Calculated properties

Task: estimate the ωB97M-V//PBE0-D3(BJ) result for the gas-phase reaction SiCl2(NH2)2 → SiCl2(NH2) + NH2 (remark: not checked against measurements).
Answer: BDE at 298 K 473.1 kJ/mol, ΔG_rxn at 298 K and 1 bar 421 kJ/mol, ΔG_rxn at 500 K and 1 bar 386 kJ/mol and ΔG_rxn at 700 K and 1 bar 352 kJ/mol

Task: estimate the ωB97M-V//PBE0-D3(BJ) result for the gas-phase reaction LaCl3 → LaCl2 + Cl (remark: not checked against measurements).
Answer: BDE at 298 K 527.1 kJ/mol, ΔG_rxn at 298 K and 1 bar 490 kJ/mol, ΔG_rxn at 500 K and 1 bar 463 kJ/mol and ΔG_rxn at 700 K and 1 bar 436 kJ/mol

Q: What does ωB97M-V//PBE0-D3(BJ) give for the gas-phase reaction PtBr3 → PtBr2 + Br (remark: not checked against measurements; spin-orbit coupling is treated only roughly)?
A: The BDE at 298 K is 134.6 kJ/mol, the ΔG_rxn at 298 K and 1 bar is 106 kJ/mol, the ΔG_rxn at 500 K and 1 bar is 85 kJ/mol and the ΔG_rxn at 700 K and 1 bar is 64 kJ/mol.

Q: What does CCSD(T)//PBE0-D3(BJ) give for the gas-phase reaction GeF3(OH) → GeF2(OH) + F?
A: The BDE at 298 K is 531.4 kJ/mol.

Task: estimate the r²SCAN-D4//PBE0-D3(BJ) result for the gas-phase reaction Ru(CO)4(N2) → Ru(CO)3(N2) + CO (remark: this method missed its lab check).
Answer: BDE at 298 K 128.5 kJ/mol

Q: What does r²SCAN-D4//PBE0-D3(BJ) give for the gas-phase reaction LaCp2(NH2) → LaCp2 + NH2 (remark: not checked against measurements)?
A: The BDE at 298 K is 373.3 kJ/mol.

Task: estimate the r²SCAN-D4//PBE0-D3(BJ) result for the gas-phase reaction BBr3(NH3) → BBr3 + NH3 (remark: this method missed its lab check).
Answer: BDE at 298 K 106.9 kJ/mol

Task: estimate the ωB97M(2)//PBE0-D3(BJ) result for the gas-phase reaction B(NMe2)2 → B(NMe2) + NMe2 (remark: not checked against measurements).
Answer: BDE at 298 K 324.9 kJ/mol

Task: estimate the CCSD(T)//PBE0-D3(BJ) result for the gas-phase reaction BiH2(SiH3) → BiH2 + SiH3 (remark: not checked against measurements).
Answer: BDE at 298 K 215.9 kJ/mol

Task: estimate the ωB97M(2)//PBE0-D3(BJ) result for the gas-phase reaction WCl5(NCMe) → WCl5 + MeCN (NCMe: acetonitrile) (remark: this method missed its lab check; spin-orbit coupling is treated only roughly).
Answer: BDE at 298 K 79.2 kJ/mol

Q: What does ωB97M-V//PBE0-D3(BJ) give for the gas-phase reaction Pd(iPr-fmd)2 → Pd(iPr-fmd) + iPr-fmd (iPr-fmd: N,N'-diisopropylformamidinato) (remark: not checked against measurements)?
A: The BDE at 298 K is 316.9 kJ/mol, the ΔG_rxn at 298 K and 1 bar is 245 kJ/mol, the ΔG_rxn at 500 K and 1 bar is 195 kJ/mol and the ΔG_rxn at 700 K and 1 bar is 147 kJ/mol.

Task: estimate the CCSD(T)//PBE0-D3(BJ) result for the gas-phase reaction ZnEt2(NMe3) → ZnEt2 + NMe3 (remark: not checked against measurements).
Answer: BDE at 298 K 50.0 kJ/mol

Task: estimate the r²SCAN-D4//PBE0-D3(BJ) result for the gas-phase reaction Ru(acac)2(cod) → Ru(acac)2 + cod (acac: acetylacetonato, cod: 1,5-cyclooctadiene) (remark: not checked against measurements).
Answer: BDE at 298 K 234.9 kJ/mol

Q: What does r²SCAN-D4//PBE0-D3(BJ) give for the gas-phase reaction Ti(MeCp)Et3 → Ti(MeCp)Et2 + Et?
A: The BDE at 298 K is 208.8 kJ/mol.

Q: What does PBE0-D3(BJ) give for the gas-phase reaction Pt(CO)3(CNMe) → Pt(CO)2(CNMe) + CO (CNMe: methyl isocyanide) (remark: not checked against measurements)?
A: The BDE at 298 K is 62.3 kJ/mol and the entropy of reaction at 298 K and 1 bar is 163 J/(mol K).

Q: What does r²SCAN-D4//PBE0-D3(BJ) give for the gas-phase reaction Li(EtCp) → Li + EtCp (remark: not checked against measurements)?
A: The BDE at 298 K is 324.6 kJ/mol.

Task: estimate the ωB97M(2)//PBE0-D3(BJ) result for the gas-phase reaction TiCl2(OiPr)2 → TiCl2(OiPr) + OiPr (remark: not checked against measurements).
Answer: BDE at 298 K 412.2 kJ/mol

Task: estimate the r²SCAN-D4//PBE0-D3(BJ) result for the gas-phase reaction TiCl3(acac) → TiCl2(acac) + Cl (acac: acetylacetonato).
Answer: BDE at 298 K 314.0 kJ/mol

Q: What does r²SCAN-D4//PBE0-D3(BJ) give for the gas-phase reaction MoO(NMe2)4 → MoO(NMe2)3 + NMe2 (remark: not checked against measurements)?
A: The BDE at 298 K is 151.2 kJ/mol.

Task: estimate the r²SCAN-D4//PBE0-D3(BJ) result for the gas-phase reaction Ru(tBu-amd)2(CO)2 → Ru(tBu-amd)2(CO) + CO (tBu-amd: N,N'-di-tert-butylacetamidinato) (remark: this method missed its lab check).
Answer: BDE at 298 K 201.5 kJ/mol

Q: What does ωB97M(2)//PBE0-D3(BJ) give for the gas-phase reaction Co(acac)(cod) → Co(acac) + cod (acac: acetylacetonato, cod: 1,5-cyclooctadiene) (remark: not checked against measurements; the functionals disagree widely; a ground state's spin is unsure)?
A: The BDE at 298 K is 236.0 kJ/mol.

Q: What does ωB97M-V//PBE0-D3(BJ) give for the gas-phase reaction AlCl2(OH) → AlCl(OH) + Cl (remark: not checked against measurements)?
A: The BDE at 298 K is 495.7 kJ/mol, the ΔG_rxn at 298 K and 1 bar is 456 kJ/mol, the ΔG_rxn at 500 K and 1 bar is 429 kJ/mol and the ΔG_rxn at 700 K and 1 bar is 402 kJ/mol.

Task: estimate the ωB97M-V//PBE0-D3(BJ) result for the gas-phase reaction BMe2Br → BMeBr + Me (remark: not checked against measurements).
Answer: BDE at 298 K 446.7 kJ/mol, ΔG_rxn at 298 K and 1 bar 397 kJ/mol, ΔG_rxn at 500 K and 1 bar 363 kJ/mol and ΔG_rxn at 700 K and 1 bar 329 kJ/mol

Q: What does CCSD(T)//PBE0-D3(BJ) give for the gas-phase reaction ZrCl4(py) → ZrCl4 + pyridine (py: pyridine) (remark: not checked against measurements)?
A: The BDE at 298 K is 97.6 kJ/mol.